{"formula": "CuMgSi2Sr", "sg": "I-4m2, tetragonal", "case": "same cell size and shape as SrMgAuSi2", "xc": "r2SCAN", "⟨d_NN⟩ [Å]": 2.683, "⟨d_NN⟩ (Cu site, 4-fold coordination) [Å]": 2.643}
{"formula": "Nb5Pb3", "sg": "Cmmm, orthorhombic", "xc": "PBEsol", "bulk modulus B_0 [GPa]": 142}